Simulation summary

Calculations on thallium chloride (TlCl) (space group I4$_{1}$/amd) with r²SCAN+rVV10 yield a density of 6.68 g/cm³, an energy above competing phases of 21 meV/atom and a cohesive energy of 3.00 eV/atom. When TlCl (Pm-3m) is measured, the cohesive energy is 121.7 kcal/mol. When TlCl (cubic, Pm-3m) is measured, the density is 7 g/cm³ (293 K).
Calculations on the Ag$_{5}$Al (10-10) surface (space group P-62m) with DFT (r2SCAN) yield a surface energy of 1.1 J/m².
Calculations on Ni$_{9}$Zn$_{2}$Ga$_{7}$ (space group Cmmm) with DFT (r2SCAN) yield a density of 8.92 g/cm³, an energy above competing phases of 27 meV/atom, a cohesive energy of 3.93 eV/atom and a states at Fermi level of 0.46 per eV per atom.
With r²SCAN+rVV10, we obtain for a (302) slab of calcium scandate (CaSc$_{2}$O$_{4}$) (space group Pnma) a surface energy of 1.6 J/m².
Calculations on WPt3 (space group C2/m) with DFT (r2SCAN) yield a bulk modulus of 303 GPa.
With DFT (r2SCAN), we obtain for LuScZrWRu4 (space group R3m) a volume of 16 Å³ per atom.
Calculations on Ba$_{2}$MgCl$_{6}$ (space group P-3) with hybrid DFT (HSE06) yield a calculated least direct gap of 6.85 eV.
Calculations on Ca4NdV3O13 (space group P-3) with r²SCAN+U yield a density of 3.78 g/cm³ and an energy above competing phases of 16 meV/atom.
Calculations on CsNa2Ba2H5Cl2 (space group I4/mmm) with r²SCAN+U ΔSCF, scaled to measurement yield an estimated energy of Ce³⁺'s lowest 4f-5d absorption of 3.44 eV.
Calculations on Li$_{2}$Mg$_{5}$Ga$_{4}$Te$_{12}$ (space group I-4) with DFT (r2SCAN) yield a density of 4.38 g/cm³, an energy above competing phases of 12 meV/atom and a cohesive energy of 2.99 eV/atom.
With DFT (PBEsol), we obtain for Cu$_{5}$S$_{3}$ (space group C2/m) a volume of 15 Å³ per atom.
With r²SCAN+rVV10, we obtain for KHf$_{2}$Se$_{4}$ (space group Cmcm) a shear modulus of 20 GPa and a Young's modulus of 50 GPa.
With r²SCAN+U+rVV10, we obtain for a (110) slab of TiVO$_{4}$(OH) (space group P2$_{1}$/c) a surface energy of 0.8 J/m².
Calculations on K$_{2}$Hf$_{3}$Pd$_{9}$As$_{3}$P$_{4}$ (space group P-6) with r²SCAN+rVV10 yield a volume of 17 Å³ per atom.
Calculations on sulvanite-type Cu3TaS4 (space group P-43m) with DFT (r2SCAN) yield an electronic permittivity by r2SCAN of 5.81.
Calculations on MgSnS$_{2}$ (space group R-3m) with hybrid DFT (HSE06) yield a calculated least direct gap of 1.43 eV.